Within r2SCAN meta-GGA, Tl3InP2Sb2 (C2) is found to have a cell volume per atom of 31.7 Å³/atom.

cubic ordered NiSn0.5Ge1.5 (Pn-3m) was studied in DFT-LDA, where its cell volume per atom equals 15.9 Å³/atom.